[r2SCAN+rVV10//rev-vdW-DF2] N2(ads) on Ru(0001) with an initial EtCp coverage of 1.9 per nm², supercell area of 1.59 nm² (remark: the same calculation in rev-vdW-DF2 missed its lab check on clean surfaces; the clean surface's cell may differ in width): change in adsorption energy from the clean surface (positive if weaker) = -0.10 eV
[rev-vdW-DF2] Cl-precovered Mo(110) (8.9 Cl per nm²) with adsorbed HCOOH, supercell area of 1.12 nm² (remark: this method missed its lab check on clean surfaces; it binds differently on the clean surface): change in adsorption energy from the clean surface (positive if weaker) = 1.45 eV
[r2SCAN+rVV10//rev-vdW-DF2] NH3(ads) on Rh(111) with an initial EtCp coverage of 1.9 per nm², supercell area of 1.57 nm² (remark: the same calculation in rev-vdW-DF2 missed its lab check on clean surfaces; the slab's lower magnetic state isn't used; the clean surface's cell may differ in width): change in adsorption energy from the clean surface (positive if weaker) = 0.43 eV